Simulation summary

We ran DFT-r2SCAN on InAs (001) with a Eu overlayer and found that its interfacial energy γ is -3.58 J m⁻². We ran DFT-r2SCAN on Si (111) with an Er3Si5 overlayer, with Ti segregation and found that its interfacial energy γ is 0.24 J m⁻². We ran DFT-r2SCAN on Si (001) with a CoSi2 overlayer, with F segregation and found that its interfacial energy γ is 0.32 J m⁻². We ran DFT-r2SCAN on 4H-SiC (0001) with a RhSn2 overlayer and found that its interfacial energy γ is 1.35 J m⁻².